| Formula | Symmetry | Case | Functional | Result |
|---|---|---|---|---|
| SnGe4 | #12 | indium dopant on a tin site (In_Sn), substitution level 1/6 | r2SCAN | lattice constant a 7.106 Å; b 4.105 Å; c-axis lattice parameter 17.36 Å; mean dopant-site bond length (CN = 4) 2.686 Å; volume change per atom -0.717 % |
| PtSn2S3Se3 | #156 | tellurium dopant on a selenium site (Te_Se) (site 1 of 3), substitution level 1/12 | r2SCAN+D3(BJ) | lattice constant a 3.716 Å; c-axis lattice parameter 17.54 Å; mean dopant-site bond length (CN = 3) 2.847 Å; volume change per atom 1.117 % |
| SrAl4O7 | C2/c | Na substituting for Al (site 1 of 2), 1 in 8 | HSE06 | lattice constant a 13.27 Å; b 9.173 Å; c-axis lattice parameter 5.499 Å; mean dopant-site bond length (CN = 4) 2.238 Å; volume change per atom 2.542 % |
| Sn3O4 | P21/c | Tl substituting for Sn (3-fold site), 1 in 12 | r2SCAN+rVV10 | lattice constant a 7.953 Å; b 4.798 Å; c-axis lattice parameter 5.819 Å; mean dopant-site bond length (CN = 3) 2.327 Å; volume change per atom -2.038 % |
| InTe | #225 | bismuth dopant on an indium site (Bi_In), substitution level 1/16 | r2SCAN | lattice constant a 6.255 Å; mean dopant-site bond length (CN = 6) 3.159 Å; volume change per atom 1.298 % |
| Au2KCs3P2 | #6 | - | r2SCAN | lattice constant a 6.439 Å; b 6.601 Å; c-axis lattice parameter 6.737 Å |
| Al2Ga4N5P | #146 | oxygen dopant on a nitrogen site (O_N) (site 3 of 3), substitution level 1/10 | r2SCAN | lattice constant a 5.633 Å; c-axis lattice parameter 16.20 Å; mean dopant-site bond length (CN = 4) 2.037 Å; volume change per atom 0.345 % |
| SnGa4Sb2Te | #121 | selenium dopant on a tellurium site (Se_Te), substitution level 1/4 | r2SCAN | lattice constant a 6.145 Å; c-axis lattice parameter 12.29 Å; mean dopant-site bond length (CN = 4) 2.622 Å; volume change per atom -1.277 % |
| NiCu3 | R-3m | - | r2SCAN | lattice constant a 5.011 Å; c-axis lattice parameter 6.141 Å; mass density 9.300 g/cm³; average nearest-neighbor distance ⟨dNN⟩ 2.506 Å; average distance from Ni to its 12 nearest neighbors 2.506 Å |
| rock-salt HfC | - | palladium dopant on a hafnium site (Pd_Hf), with 25% palladium | r2SCAN | lattice constant a 4.610 Å; mean dopant-site bond length (CN = 6) 2.305 Å; volume change per atom -1.956 % |
| ilmenite-type TiZnO3 | #148 | yttrium dopant on a titanium site (Y_Ti), substitution level 1/8 | r2SCAN | lattice constant a 5.145 Å; c-axis lattice parameter 13.86 Å; mean dopant-site bond length (CN = 6) 2.238 Å; volume change per atom 2.282 % |
| Ga2SrSe2Te2 | #66 | chlorine dopant on a selenium site (Cl_Se), substitution level 1/8 | r2SCAN | lattice constant a 6.620 Å; b 11.25 Å; c-axis lattice parameter 11.50 Å; mean dopant-site bond length (CN = 2) 2.893 Å; volume change per atom -0.459 % |
| Au3Pd13 | #38 | iron dopant on a palladium site (Fe_Pd) (site 1 of 7), substitution level 1/26 | PBEsol | lattice constant a 7.768 Å; b 7.842 Å; c-axis lattice parameter 7.849 Å; mean dopant-site bond length (CN = 12) 2.720 Å; volume change per atom -0.426 % |
| Cd3BeS4 | #121 | - | HSE06 | lattice constant a 5.632 Å; c-axis lattice parameter 11.13 Å; mass density 4.463 g/cm³; average nearest-neighbor distance ⟨dNN⟩ 2.287 Å; smallest interatomic separation 2.134 Å |
| Pd2PtHf | #123 | copper dopant on a palladium site (Cu_Pd), with 12.5% copper | r2SCAN | lattice constant a 3.943 Å; c-axis lattice parameter 4.063 Å; mean dopant-site bond length (CN = 12) 2.800 Å; volume change per atom -0.511 % |
| B2 MnNi | #221 | platinum dopant on a manganese site (Pt_Mn), substitution level 1/16 | r2SCAN | lattice constant a 2.918 Å; mean dopant-site bond length (CN = 8) 2.603 Å; volume change per atom -0.159 % |
| Sn6Fe6Sc | #191 | gallium dopant on a tin site (Ga_Sn) (site 3 of 3), substitution level 1/18 | PBEsol | lattice constant a 5.261 Å; c-axis lattice parameter 8.735 Å; mean dopant-site bond length (CN = 8) 2.724 Å; volume change per atom -0.894 % |
| Zn3AuCa | #15 | indium dopant on a gold site (In_Au), substitution level 1/6 | r2SCAN | lattice constant a 5.913 Å; b 11.24 Å; c-axis lattice parameter 5.860 Å; mean dopant-site bond length (CN = 5) 2.686 Å; volume change per atom 1.419 % |
| Pd2Sc2Ca | #127 | - | r2SCAN | lattice constant a 7.884 Å; c-axis lattice parameter 3.409 Å |
| Cd2MgTe3 | #9 | - | HSE06 | lattice constant a 7.992 Å; b 13.84 Å; c-axis lattice parameter 7.999 Å; mass density 5.032 g/cm³; average nearest-neighbor distance ⟨dNN⟩ 2.810 Å; interaxial angle β in the conventional cell 109.5 deg |
| Mg2HgZnSe4 | I-42m | - | PBEsol | lattice constant a 5.931 Å; c-axis lattice parameter 11.70 Å; mass density 5.088 g/cm³; average nearest-neighbor distance ⟨dNN⟩ 2.502 Å; smallest interatomic separation 2.444 Å |
| monazite-type BiPO4 | P21/c | Sb substituting for P, 1 in 4 | r2SCAN | lattice constant a 6.675 Å; b 7.121 Å; c-axis lattice parameter 8.014 Å; mean dopant-site bond length (CN = 4) 1.900 Å; volume change per atom 7.950 % |
| Al3NiTa2 | #166 | - | r2SCAN | lattice constant a 5.077 Å; c-axis lattice parameter 11.78 Å |
| In2SrN2 | #194 | - | r2SCAN | lattice constant a 3.510 Å; c-axis lattice parameter 16.48 Å |